Computed values

Calculations on trigonal ordered Sc0.5In0.5N (space group P3m1) with PBE yield a density of 5.103 g/cm³, a mean distance to the nearest neighbour of 2.129 Å, a lattice constant a of 3.563 Å, a lattice constant c of 5.557 Å and a mean distance from the In site to its first shell of neighbours of 2.176 Å.
With WC, we obtain for rhombohedral intermetallic MnFeCo3Pt3 (space group R-3m) (constrained to the MnFeCo3Ni3 lattice) a magnetic moment of 1.02 μB per atom.
With PBEsol, we obtain for rhombohedral VTi6C2N5 (space group R3m) (ε_biax = +1.5% in the (0001) plane) a theoretical band gap of 0.00 eV.
Calculations on orthorhombic intermetallic Au2Cu2In3Sn (space group Pmm2) (ε_biax = +2% in the (010) plane) with r²SCAN (remark: doubtful) yield a density of states within about 0.2 eV of the Fermi level of 0.293 states/eV per atom and an energy relative to the unstrained cell of 0.914 meV/atom.
Calculations on rhombohedral SrAl2HfO6 (strontium aluminum hafnium oxide) (space group R32) with PBEsol (remark: doubtful) yield a hole mass (harmonic mean over directions) of 1.942 m_e.
With r²SCAN, we obtain for orthorhombic NbTaSi (niobium tantalum silicide) (space group Ima2) (constrained to the HfTaSi lattice) a theoretical band gap of 0.00 eV.
With GW (G0W0 from LDA), we obtain for cubic ZrPtSi (zirconium platinum silicide) (space group F-43m) (ε_biax = -1% in the (001) plane) a theoretical band gap of 1.60 eV.
With Stillinger-Weber (force field), we obtain for rhombohedral Hg4Cd3S4Se3 (space group R3m) a bulk modulus of 59 GPa.
Calculations on CaLaCoO4 (space group P212121) with PBE+U yield a magnetic moment of 0.29 μB per atom.
Calculations on CuAu-I Ga0.5Al0.5As with RPBE yield a mean electronic relative permittivity of 10.64.
With r²SCAN, we obtain for Ba3Sn2O7 (space group I4/mmm) a theoretical band gap of 2.56 eV.
With PBE, we obtain for hexagonal Zr3Mo2Si3 (zirconium molybdenum silicide) (space group P6_3/mcm) (constrained to the Zr3Ti2Si3 lattice) a density of states within about 0.4 eV of the Fermi level of 0.599 states/eV per atom.